{"compound": "AsTe2", "space_group": "P-3m1", "method": "HISS", "near-Fermi-level density of states (DOS, window half-width ≈ 0.2 eV) [states/eV per atom]": 0.574}
{"compound": "Sn4PtS10", "space_group": "C2/m", "system": "sheet, 1 layer", "method": "HSE06+D3(BJ)", "remark": "doubtful: differences from other cells or methods may come from unequal k-meshes, smearings or other settings", "calculated minimum direct band gap [eV]": 2.490}
{"compound": "Ta2MoPd", "space_group": "P4/mmm", "system": "(110) facet, 6.9 Å film", "method": "HSE06", "vacuum work function [eV]": 4.65}
{"compound": "Ti6In2N", "space_group": "P-3m1", "system": "(10-10) surface, 10.2 Å film", "method": "r2SCAN+D3(BJ)-ATM", "surface energy γ [J/m^2]": 1.94}
{"compound": "CsYZnTe3", "space_group": "Cmcm", "system": "Hf substituting for Y, 1 in 6", "method": "r2SCAN", "calculated largest eigenvalue gap in the neighborhood of the Fermi level [eV]": 1.397, "calculated electronic gap between occupied and empty levels [eV]": 0.226}
{"compound": "Nb5Se4", "space_group": "I4/m", "system": "Cl on the Se site, 1 in 12", "method": "r2SCAN+SOC", "near-Fermi-level density of states (DOS, window half-width ≈ 0.4 eV) [states/eV per atom]": 0.524}
{"compound": "LiNbOsSn", "space_group": "F-43m", "system": "(110) facet, 8.9 Å film", "method": "HSE06", "vacuum work function [eV]": 3.93}
{"compound": "TiTa2Nb2C4", "space_group": "Cm", "method": "HISS+SOC", "near-Fermi-level density of states (DOS, window half-width ≈ 0.4 eV) [states/eV per atom]": 0.261}